Calculations on BaLuAgS3 in Cmcm with r2SCAN yield a median energy of the optical transitions of 6.035 eV.
With HSE06, we obtain for IrAsSe in P2_13 a median energy of the optical transitions of 5.113 eV.
With MVS, we obtain for beta-BeO a median energy of the optical transitions of 15.59 eV.
With M06-SX, we obtain for ordered Mg0.4Cd0.6S0.2Se0.8 in Cm a median energy of the optical transitions of 6.615 eV.
With r2SCAN, we obtain for BaAu2GeS2Se2 in P2_12_12 a median energy of the optical transitions of 5.265 eV.
Calculations on Rb2CuAuCl6 in I4/mmm with HSE06 yield a median energy of the optical transitions of 2.599 eV.
With PBEsol, we obtain for Na5AgAs2 in C2/m a median energy of the optical transitions of 2.834 eV.
Calculations on Mg3SnSTeSe2 in Cm with optB86b-vdW yield a median energy of the optical transitions of 3.795 eV.
Calculations on Ag3ScAl2O6 in C2/m with HSE06+BSE yield a median energy of the optical transitions of 5.279 eV.
Calculations on ZnY2GeN4 in Fmm2 with mBJ yield a median energy of the optical transitions of 6.933 eV.
With r2SCAN, we obtain for Li2Cu6ZrTiTe8 in F-43m a median energy of the optical transitions of 3.974 eV and an energy of mixing from LiCu3TiTe4 and LiCu3ZrTe4 in the P-43m structure of 1.084 meV/atom.
With HSEsol, we obtain for Zn2SnSe3S in Cm a median energy of the optical transitions of 6.006 eV.
With rMS-RPBEl, we obtain for cotunnite-type ZrO2 a median energy of the optical transitions of 8.100 eV.
Calculations on Ag3Sc2AlO6 in C2/m with r2SCAN+rVV10 yield a median energy of the optical transitions of 5.671 eV.
Calculations on ordered In0.2Al0.2Ga0.6Sb in Cm with r2SCANh yield a median energy of the optical transitions of 3.855 eV.
Calculations on Be8Se7O in P3m1 with DD-RSH-CAM yield a median energy of the optical transitions of 7.983 eV.
With r2SCAN, we obtain for ZnCd4S5 in I-4 a median energy of the optical transitions of 6.272 eV.
Calculations on Mo3Si4Ge2 in C2 with HSE06 yield a median energy of the optical transitions of 3.491 eV.
With M06-HF, we obtain for Na5CuAs2 in C2/m a median energy of the optical transitions of 8.106 eV.
With MVS, we obtain for KAlSeS in C2 a median energy of the optical transitions of 7.904 eV.
With revPBE0, we obtain for BaSrAgSb in F-43m a median energy of the optical transitions of 1.692 eV.
Calculations on Sn2TeSeO10 in C2 with B3PW91 yield a median energy of the optical transitions of 10.46 eV.
With PBEsol, we obtain for perovskite BaSnO3 a median energy of the optical transitions of 8.082 eV.
Calculations on Ag2Cu4AsPS8 in Pm with HSEsol yield a median energy of the optical transitions of 5.647 eV.